First-principles data

PBEsol predicts that a free-standing [10$\bar{1}$0] nanowire (d = 1.19 nm) of Co (No. 194) (46 atoms per unit cell, T = 300 K, transport along the wire axis) (remark: not checked against measurements; a lower magnetic state may have been missed) has a G$_{ball}$ of 11.1 G₀, a specific ballistic conductance G$_{b}$/A of 0.772 ×10¹⁵ S/m², an area-normalized ballistic conductance relative to bulk of 0.710, a ratio of electrical conductivity to that of the bulk for a common constant relaxation time of 0.628 and a majority-spin ballistic conductance fraction G$_{maj}$/(G$_{maj}$ + G$_{min}$) of 53 %. PBEsol + non-self-consistent spin-orbit coupling on rescaled r²SCAN geometries gives a free-standing 0.86 nm diameter [001] nanowire of IrSi (Pnma) (26 atoms per repeat, as Ir13Si13, 300 K, current along the wire) (remark: not checked against measurements) a ballistic Landauer conductance at μ − E$_{F}$ = -0.2 eV of 2.01 G₀, a ballistic Landauer conductance at μ − E$_{F}$ = -0.1 eV of 1.78 G₀, a ballistic Landauer conductance at μ − E$_{F}$ = +0.1 eV of 2.48 G₀ and a ballistic Landauer conductance at μ − E$_{F}$ = +0.2 eV of 1.75 G₀.